First-principles data

gaseous TaCl4(NEtMe), name: tetrachloro(ethylmethylamido)tantalum by ωB97M-V//ωB97X-D3(BJ) -> N 2p character of the orbital vacated on vertical ionization 53 %, Cl 3p character of the orbital vacated on vertical ionization 20 %, H 1s character of the orbital vacated on vertical ionization 10 %, C 2p character of the orbital vacated on vertical ionization 8 %, Ta 5d character of the orbital vacated on vertical ionization 8 %, root-mean-square (RMS) radius of the orbital from which the electron is removed in vertical ionization 2.0 angstrom
gaseous P(NMe2)3, name: tris(dimethylamino)phosphine by ωB97M-V//ωB97X-D3(BJ) -> N 2p character of the orbital vacated on vertical ionization 48 %, P 3p character of the orbital vacated on vertical ionization 24 %, H 1s character of the orbital vacated on vertical ionization 10 %, P 3s character of the orbital vacated on vertical ionization 8 %, C 2p character of the orbital vacated on vertical ionization 5 %, root-mean-square (RMS) radius of the orbital from which the electron is removed in vertical ionization 1.8 angstrom
gaseous TiCp(NMe2)3, name: (cyclopentadienyl)tris(dimethylamido)titanium by ωB97M-V//ωB97X-D3(BJ) -> N 2p character of the orbital vacated on vertical ionization 68 %, H 1s character of the orbital vacated on vertical ionization 15 %, C 2p character of the orbital vacated on vertical ionization 10 %, Ti 3d character of the orbital vacated on vertical ionization 6 %, root-mean-square (RMS) radius of the orbital from which the electron is removed in vertical ionization 2.1 angstrom
gaseous Hf(NMe2)3(NEtMe), name: tris(dimethylamido)(ethylmethylamido)hafnium by ωB97M-V//ωB97X-D3(BJ) -> N 2p character of the orbital vacated on vertical ionization 72 %, H 1s character of the orbital vacated on vertical ionization 18 %, Hf 5d character of the orbital vacated on vertical ionization 5 %, root-mean-square (RMS) radius of the orbital from which the electron is removed in vertical ionization 1.9 angstrom
gaseous iPr-amd, name: the neutral radical of the N,N'-diisopropylacetamidinato ligand by ωB97M-V//ωB97X-D3(BJ) -> N 2p character of the orbital vacated on vertical ionization 83 %, C 2p character of the orbital vacated on vertical ionization 11 %, root-mean-square (RMS) radius of the orbital from which the electron is removed in vertical ionization 1.9 angstrom
gaseous BMe2(NH2), name: aminodimethylborane by ωB97M-V//ωB97X-D3(BJ) -> N 2p character of the orbital vacated on vertical ionization 78 %, B 2p character of the orbital vacated on vertical ionization 9 %, C 2p character of the orbital vacated on vertical ionization 6 %, H 1s character of the orbital vacated on vertical ionization 6 %, root-mean-square (RMS) radius of the orbital from which the electron is removed in vertical ionization 1.4 angstrom
gaseous MgH(NMe2), name: (dimethylamido)hydridomagnesium by ωB97M-V//ωB97X-D3(BJ) -> N 2p character of the orbital vacated on vertical ionization 77 %, H 1s character of the orbital vacated on vertical ionization 18 %, root-mean-square (RMS) radius of the orbital from which the electron is removed in vertical ionization 1.5 angstrom
gaseous AlH2(NH2), name: amidodihydridoaluminium by ωB97M-V//ωB97X-D3(BJ) -> N 2p character of the orbital vacated on vertical ionization 91 %, Al 3p character of the orbital vacated on vertical ionization 8 %, root-mean-square (RMS) radius of the orbital from which the electron is removed in vertical ionization 1.1 angstrom
gaseous Ti(NHMe)(OMe)3, name: trimethoxo(methylamido)titanium by ωB97M-V//ωB97X-D3(BJ) -> N 2p character of the orbital vacated on vertical ionization 70 %, H 1s character of the orbital vacated on vertical ionization 10 %, Ti 3d character of the orbital vacated on vertical ionization 8 %, O 2p character of the orbital vacated on vertical ionization 7 %, root-mean-square (RMS) radius of the orbital from which the electron is removed in vertical ionization 1.6 angstrom
gaseous As(NCO)3, name: tris(isocyanato)arsine by ωB97M-V//ωB97X-D3(BJ) -> N 2p character of the orbital vacated on vertical ionization 40 %, As 4p character of the orbital vacated on vertical ionization 22 %, O 2p character of the orbital vacated on vertical ionization 17 %, As 4s character of the orbital vacated on vertical ionization 14 %, root-mean-square (RMS) radius of the orbital from which the electron is removed in vertical ionization 2.2 angstrom
gaseous GeCl3(NHtBu), name: (tert-butylamino)trichlorogermane by ωB97M-V//ωB97X-D3(BJ) -> N 2p character of the orbital vacated on vertical ionization 71 %, C 2p character of the orbital vacated on vertical ionization 14 %, Cl 3p character of the orbital vacated on vertical ionization 7 %, root-mean-square (RMS) radius of the orbital from which the electron is removed in vertical ionization 1.7 angstrom
gaseous InH2(NEtMe), name: (ethylmethylamido)dihydridoindium by ωB97M-V//ωB97X-D3(BJ) -> N 2p character of the orbital vacated on vertical ionization 71 %, H 1s character of the orbital vacated on vertical ionization 18 %, In 5p character of the orbital vacated on vertical ionization 7 %, root-mean-square (RMS) radius of the orbital from which the electron is removed in vertical ionization 1.5 angstrom
gaseous GeF4(NHMe2), name: (dimethylamine)tetrafluorogermanium by ωB97M-V//ωB97X-D3(BJ) -> N 2p character of the orbital vacated on vertical ionization 47 %, F 2p character of the orbital vacated on vertical ionization 21 %, H 1s character of the orbital vacated on vertical ionization 16 %, C 2p character of the orbital vacated on vertical ionization 10 %, root-mean-square (RMS) radius of the orbital from which the electron is removed in vertical ionization 1.8 angstrom
gaseous TiCl3(NC4H8), name: trichloro(pyrrolidino)titanium by ωB97M-V//ωB97X-D3(BJ) -> N 2p character of the orbital vacated on vertical ionization 56 %, H 1s character of the orbital vacated on vertical ionization 14 %, Ti 3d character of the orbital vacated on vertical ionization 12 %, Cl 3p character of the orbital vacated on vertical ionization 10 %, C 2p character of the orbital vacated on vertical ionization 6 %, root-mean-square (RMS) radius of the orbital from which the electron is removed in vertical ionization 1.8 angstrom
gaseous Sn(NEtMe)3, name: tris(ethylmethylamido)tin by ωB97M-V//ωB97X-D3(BJ) -> N 2p character of the orbital vacated on vertical ionization 43 %, Sn 5p character of the orbital vacated on vertical ionization 24 %, Sn 5s character of the orbital vacated on vertical ionization 18 %, H 1s character of the orbital vacated on vertical ionization 8 %, C 2p character of the orbital vacated on vertical ionization 5 %, root-mean-square (RMS) radius of the orbital from which the electron is removed in vertical ionization 2.3 angstrom
gaseous AlH2(NCO), name: dihydrido(isocyanato)aluminium by ωB97M-V//ωB97X-D3(BJ) -> N 2p character of the orbital vacated on vertical ionization 39 %, H 1s character of the orbital vacated on vertical ionization 29 %, O 2p character of the orbital vacated on vertical ionization 23 %, Al 3p character of the orbital vacated on vertical ionization 5 %, root-mean-square (RMS) radius of the orbital from which the electron is removed in vertical ionization 2.2 angstrom
gaseous Si(NMe2)3(OMe), name: tris(dimethylamino)(methoxy)silane by ωB97M-V//ωB97X-D3(BJ) -> N 2p character of the orbital vacated on vertical ionization 74 %, H 1s character of the orbital vacated on vertical ionization 18 %, root-mean-square (RMS) radius of the orbital from which the electron is removed in vertical ionization 2.2 angstrom
gaseous Li(Me-amd), name: (N,N'-dimethylacetamidinato)lithium by ωB97M-V//ωB97X-D3(BJ) -> N 2p character of the orbital vacated on vertical ionization 87 %, H 1s character of the orbital vacated on vertical ionization 10 %, root-mean-square (RMS) radius of the orbital from which the electron is removed in vertical ionization 1.8 angstrom
gaseous MgH(NEtMe), name: (ethylmethylamido)hydridomagnesium by ωB97M-V//ωB97X-D3(BJ) -> N 2p character of the orbital vacated on vertical ionization 76 %, H 1s character of the orbital vacated on vertical ionization 18 %, root-mean-square (RMS) radius of the orbital from which the electron is removed in vertical ionization 1.5 angstrom
gaseous ZnMe(NHtBu), name: (tert-butylamido)(methyl)zinc by ωB97M-V//ωB97X-D3(BJ) -> N 2p character of the orbital vacated on vertical ionization 82 %, C 2p character of the orbital vacated on vertical ionization 9 %, root-mean-square (RMS) radius of the orbital from which the electron is removed in vertical ionization 1.5 angstrom
gaseous TiF2(NMe2)2, name: bis(dimethylamido)difluorotitanium by ωB97M-V//ωB97X-D3(BJ) -> N 2p character of the orbital vacated on vertical ionization 65 %, H 1s character of the orbital vacated on vertical ionization 16 %, Ti 3d character of the orbital vacated on vertical ionization 10 %, root-mean-square (RMS) radius of the orbital from which the electron is removed in vertical ionization 1.5 angstrom
gaseous Zn(NiPr2), name: (diisopropylamido)zinc by ωB97M-V//ωB97X-D3(BJ) -> N 2p character of the orbital vacated on vertical ionization 76 %, C 2p character of the orbital vacated on vertical ionization 10 %, H 1s character of the orbital vacated on vertical ionization 7 %, fraction of the orbital vacated by vertical ionization not spanned by the occupied free-atom shells 4 %, root-mean-square (RMS) radius of the orbital from which the electron is removed in vertical ionization 1.6 angstrom
gaseous LaCl2(NHMe), name: dichloro(methylamido)lanthanum by ωB97M-V//ωB97X-D3(BJ) -> N 2p character of the orbital vacated on vertical ionization 75 %, H 1s character of the orbital vacated on vertical ionization 10 %, La 5d character of the orbital vacated on vertical ionization 9 %, root-mean-square (RMS) radius of the orbital from which the electron is removed in vertical ionization 1.4 angstrom
gaseous MoF5(NCO), name: pentafluoro(isocyanato)molybdenum by ωB97M-V//ωB97X-D3(BJ) -> N 2p character of the orbital vacated on vertical ionization 54 %, O 2p character of the orbital vacated on vertical ionization 29 %, F 2p character of the orbital vacated on vertical ionization 10 %, root-mean-square (RMS) radius of the orbital from which the electron is removed in vertical ionization 1.7 angstrom